DFT results

## MgYScHfO6 in No. 146
r2SCAN0 results
energy of mixing from MgY2HfO6 and MgSc2HfO6 in the R3 structure: 16.90 meV/atom